First-principles data

DFT-r2SCAN gives tetragonal Pd6GaSn (space group P4/mmm) a Pd 4d PDOS at EF (states/eV/Pd atom) of 0.72, a Ga 4s PDOS at EF (states/eV/Ga atom) of 0.19, a Ga 4p PDOS at EF (states/eV/Ga atom) of 0.19, a Sn 5s PDOS at EF (states/eV/Sn atom) of 0.18 and a Sn 5p PDOS at EF (states/eV/Sn atom) of 0.23.